Simulation summary

K2InH5 (space group P4/mmm); DFT-HSE06; ρ_calc 2.277 g/cm³; average nearest-neighbor distance 2.179 angstrom; a 6.067 angstrom; lattice parameter c 3.924 angstrom; average distance from the In site to its 6 nearest neighbors 1.939 angstrom